Calculated properties

formula & symmetry & theory & formation energy [eV/atom] \\
\hline
monoclinic Au₂RuBr₆ & C2/c, monoclinic & r2SCAN+rVV10 & -0.20 \\